rutile TiO2 with 1 Ca_Ti and 1 V_O per 12-f.u. cell (minimum-energy configuration among those sampled, fully optimized, Pm symmetry, axes as in undistorted rutile, ordered a ≤ b) was studied in r²SCAN+rVV10 (remark: not checked against measurements; the rutile cell is partly reconstructed; the rutile cell can't hold a distortion that may lower it), where its a equals 4.617 angstrom, its lattice parameter b equals 4.617 angstrom, its unit-cell edge length c equals 2.966 angstrom, its V_cell/Z equals 31.61 Å^3 and its greatest deviation of any interaxial angle from 90° equals 1.0 deg. A Zn atom (with a share of the trapped electrons; neighbours O at 1.95, 1.97 and 2.10 Å; nearest metal Zn at 2.37 Å; 2.16 Å from the defect) at interstitial H (charge -1; as a hydroxyl; nearest metals Zn at 2.0 Å, Zn at 2.2 Å, Zn at 2.6 Å, In at 2.6 Å and Zn at 2.7 Å) in amorphous In-Zn oxide (In:Zn = 1:3) was studied in LAK ΔSCF on r²SCAN geometries (remark: not checked against measurements; a learned potential made the glass; it may ionize in a larger cell; metals trap two of the electrons, and in HSE06 such forms are almost never as stable as charge +1; without the cell's charged background, about 0.2 eV higher per unit of positive charge), where its Zn 2p core-level shift (CLS) from the mean Zn binding energy in the pristine film equals -0.75 eV.